Simulation summary

compound & system & method & remark & ΔE$_{seg}$ of the lowest-energy segregation site vs. the most stable bulk Mo site (negative = favourable) [eV] \\
\hline
tin at a Σ5 (001) twist boundary in body-centered cubic molybdenum & 1.01 solutes per nm² of boundary & DFT (r2SCAN) & this method missed its lab check & -0.72 \\